DFT results

When CuRhSr3 [P2_1/m, No. 11] is calculated with DFT-r2SCAN, the unscreened plasma energy of free electrons is 2.77 eV, the least unscreened plasma energy over polarisations is 2.15 eV, the lowest plasmon is 6.38 eV, the plasmonic quality −ε1/ε2 at 633 nm is 0.05, the sunlight absorbed by an opaque piece is 48 % and the daylight through a 10 nm film is 34 %.
We ran DFT-r2SCAN on Rh2MnV [P4/mmm, No. 123] and found that its unscreened plasma energy of free electrons is 5.30 eV, its least unscreened plasma energy over polarisations is 4.93 eV, its lowest plasmon is 10.99 eV, its sunlight absorbed by an opaque piece is 36 %, its daylight through a 10 nm film is 11 % and its width of hyperbolic range is 0.00 eV.
We ran r²SCAN+rVV10 on Bi3Ba [C2/m, No. 12] and found that its unscreened plasma energy of free electrons is 2.57 eV, its least unscreened plasma energy over polarisations is 1.67 eV, its lowest plasmon is 11.20 eV, its sunlight absorbed by an opaque piece is 50 %, its daylight through a 10 nm film is 18 % and its width of hyperbolic range is 0.00 eV.
When Sn12YSr3 [P4/mmm, No. 123] is calculated with DFT-r2SCAN, the unscreened plasma energy of free electrons is 4.98 eV, the least unscreened plasma energy over polarisations is 4.86 eV, the lowest plasmon is 13.12 eV, the plasmonic quality −ε1/ε2 at 633 nm is 1.4, the sunlight absorbed by an opaque piece is 20 % and the daylight through a 10 nm film is 19 %.
When Zr5YN4 [C2/m, No. 12] is calculated with DFT-r2SCAN, the unscreened plasma energy of free electrons is 3.13 eV, the least unscreened plasma energy over polarisations is 2.19 eV, the lowest plasmon is 15.13 eV, the plasmonic quality −ε1/ε2 at 633 nm is 0.01, the sunlight absorbed by an opaque piece is 47 % and the daylight through a 10 nm film is 29 %.
When PtRhNiCr [Pmmm, No. 47] is calculated with DFT-r2SCAN, the unscreened plasma energy of free electrons is 5.75 eV, the least unscreened plasma energy over polarisations is 5.35 eV, the lowest plasmon is 22.48 eV, the plasmonic quality −ε1/ε2 at 633 nm is 0.09, the sunlight absorbed by an opaque piece is 32 % and the daylight through a 10 nm film is 10 %.
We ran DFT-r2SCAN on Sc8Ru2Ga [Imm2] and found that its unscreened plasma energy of free electrons is 1.67 eV, its least unscreened plasma energy over polarisations is 1.09 eV, its lowest plasmon is 12.99 eV, its sunlight absorbed by an opaque piece is 47 %, its daylight through a 10 nm film is 22 % and its width of hyperbolic range is 0.00 eV.
When Sc4BBr2Cl3 [C2/m, No. 12] is calculated with DFT-r2SCAN, the unscreened plasma energy of free electrons is 2.06 eV, the least unscreened plasma energy over polarisations is 0.62 eV, the lowest plasmon is 1.25 eV, the width of clear window above plasmon is 0.00 eV, the sunlight absorbed by an opaque piece is 72 % and the daylight through a 10 nm film is 58 %.